First-principles data

When ML NbOI$_{2}$ (NbOI$_{2}$ structure) (at +2% biaxial strain, uniform polarization reversal at fixed lattice, s is the path length over all atoms) is calculated with r2SCAN+rVV10 (remark: not checked against measurements), the polar displacement of the metals along the metal-oxygen chain axis at s = 0.07 Å is 0.18 Å, the polar displacement of the metals along the metal-oxygen chain axis at s = 0.13 Å is 0.14 Å, the polar displacement of the metals along the metal-oxygen chain axis at s = 0.21 Å is 0.09 Å, the polar displacement of the metals along the metal-oxygen chain axis at s = 0.31 Å is 0.02 Å and the polar displacement of the metals along the metal-oxygen chain axis at s = 0.38 Å is 0.00 Å.